According to r2SCAN, tetragonal RbSrCl₂Br in P4/mbm, #127 (remark: doubtful) has a m$_h$* (harmonic average over directions) of 1.870 mₑ.
According to r2SCAN+rVV10, an ultrathin sheet of In$_2$TeSe in P$\bar{3}$m1 (2L) has a m$_h$* (harmonic average over directions) of 1.797 mₑ.
At the r2SCAN level, Cd$_4$HgSeTe$_4$ in Imm2 shows a m$_h$* (harmonic average over directions) of 0.195 mₑ, a modulus of rigidity (Hill average) of 14.07 GPa, a Hill-averaged Young's modulus of 37.95 GPa, a Poisson's ratio (Voigt–Reuss–Hill average) of 0.348, a longitudinal wave velocity of the polycrystalline aggregate of 3.160 km s⁻¹ and an aggregate shear-wave velocity V$_S$ of 1.524 km s⁻¹.
At the r2SCAN level, Pb$_2$SnSTe$_2$ in P$\bar{3}$m1 shows a m$_h$* (harmonic average over directions) of 0.106 mₑ.
At the HSE12 level, BaSrBi$_4$S$_{12}$ in C2/m (remark: doubtful) shows a m$_h$* (harmonic average over directions) of 1.320 mₑ.
At the AM05 level, MgZnSnO$_4$ in Imma (remark: doubtful) shows a m$_h$* (harmonic average over directions) of 1.583 mₑ.
According to BLYP, Na2Pb2S3 in C2/m has a m$_h$* (harmonic average over directions) of 0.457 mₑ.
According to r2SCAN, Ba6As4BiSb in P31m has a m$_h$* (harmonic average over directions) of 0.688 mₑ, a modulus of rigidity (Hill average) of 15.45 GPa, a Hill-averaged Young's modulus of 40.10 GPa, a formation energy referenced to the P$\bar{6}$2m phases of Ba$_3$As$_2$Bi and Ba$_3$As$_2$Sb of 0.446 meV/atom, a Poisson's ratio (Voigt–Reuss–Hill average) of 0.297 and a longitudinal wave velocity of the polycrystalline aggregate of 3.232 km s⁻¹.
At the vdW-DF3-opt1 level, Si$_3$CN$_4$ in Pm shows a m$_h$* (harmonic average over directions) of 0.595 mₑ.
At the r2SCAN level, γ-CsPbI$_3$ shows a m$_h$* (harmonic average over directions) of 1.000 mₑ.
According to TM, B5As3Sb2 in C2 has a m$_h$* (harmonic average over directions) of 0.230 mₑ.
At the HSEsol level, Ga$_2$Al$_3$N$_5$ in C2/m (remark: doubtful) shows a m$_h$* (harmonic average over directions) of 0.659 mₑ.
According to r2SCAN+rVV10, NaLiMnI$_4$ in I$\bar{4}$ has a m$_h$* (harmonic average over directions) of 1.220 mₑ and a largest single-site spin moment (m$_{max}$) of 4.548 μB.
At the TASK level, Li2SiSe3 in Cmc21 shows a m$_h$* (harmonic average over directions) of 1.144 mₑ.
According to PBEsol, RbBeCl3 in Cmc21 has a m$_h$* (harmonic average over directions) of 1.850 mₑ.
According to r2SCAN, Ga$_5$P$_4$Sb in Cm (remark: doubtful: two programs disagree under PBEsol) has a m$_h$* (harmonic average over directions) of 0.210 mₑ.
At the HISS level, CdSiP$_2$ chalcopyrite shows a m$_h$* (harmonic average over directions) of 0.320 mₑ. Experimentally, CdSiP2 (I-42d) has a hole mass of 0.7 m_e (chalcopyrite).
At the MVS level, La$_2$OS$_2$ in Cmc2$_1$ (remark: doubtful) shows a m$_h$* (harmonic average over directions) of 1.399 mₑ.
According to TPSS, HfSnO$_4$ in Pnc2 (remark: doubtful) has a m$_h$* (harmonic average over directions) of 2.259 mₑ.
According to HSE06, KNa2YBr5Cl in P1 (remark: doubtful) has a m$_h$* (harmonic average over directions) of 6.507 mₑ.
At the AM05 level, BaBrI in P$\bar{6}$2m shows a m$_h$* (harmonic average over directions) of 0.863 mₑ, a modulus of rigidity (Hill average) of 13.64 GPa, a Hill-averaged Young's modulus of 35.18 GPa, an elastic stiffness constant C$_{11}$ of 45.43 GPa, an elastic stiffness constant C$_{12}$ of 18.58 GPa and an elastic stiffness constant C$_{13}$ of 20.86 GPa.
At the LAK level, Ca$_3$PBr$_2$Cl in P4/mmm shows a m$_h$* (harmonic average over directions) of 0.508 mₑ and a formation energy referenced to the Pm$\bar{3}$m phases of Ca$_3$PBr$_3$ and Ca$_3$PCl$_3$ of 5.510 meV/atom.
At the LDA level, an ultrathin sheet of Ge$_2$SSe in Pmc2$_1$ (layer count 1) shows a m$_h$* (harmonic average over directions) of 0.141 mₑ.
According to rVV10, Ca$_6$SO$_2$Cl$_6$ in P$\bar{3}$1m has a m$_h$* (harmonic average over directions) of 1.201 mₑ, a modulus of rigidity (Hill average) of 14.56 GPa, a Hill-averaged Young's modulus of 37.71 GPa, a highest Γ-point phonon frequency of the simulation cell of 337.1 1/cm, a formation energy referenced to the P$\bar{3}$m1 phases of Ca$_2$SCl$_2$ and Ca$_2$OCl$_2$ of 33.62 meV/atom and a Poisson's ratio (Voigt–Reuss–Hill average) of 0.295.
At the r2SCAN+rVV10 level, an ultrathin sheet of CdI2-type SiS$_2$ (2L) shows a m$_h$* (harmonic average over directions) of 0.336 mₑ.
At the HLE16 level, TeP2O6ClF in P3 shows a m$_h$* (harmonic average over directions) of 2.927 mₑ.
According to EV93, LiInF$_3$ in P$\bar{1}$ has a m$_h$* (harmonic average over directions) of 1.551 mₑ.
According to r2SCAN, NaLi$_4$NBr$_2$ in R$\bar{3}$m has a m$_h$* (harmonic average over directions) of 1.129 mₑ.
At the EV93 level, YInSe2 in R3m shows a m$_h$* (harmonic average over directions) of 0.269 mₑ.
According to N12, Cs$_2$Rb$_4$Au$_6$Sb$_3$As in Pm (remark: doubtful) has a m$_h$* (harmonic average over directions) of 0.505 mₑ.
According to PBEsol+D3(BJ), Mg$_2$ZnCdS$_4$ in Cm has a m$_h$* (harmonic average over directions) of 0.526 mₑ.
According to r2SCAN, Bi5As3Se12 in Pm (remark: doubtful: it relaxed to a cell whose proportions differ from the given one's by over 8%) has a m$_h$* (harmonic average over directions) of 0.670 mₑ and a formation energy referenced to the Pnma phases of Bi$_2$Se$_3$ and As$_2$Se$_3$ of 28.25 meV/atom.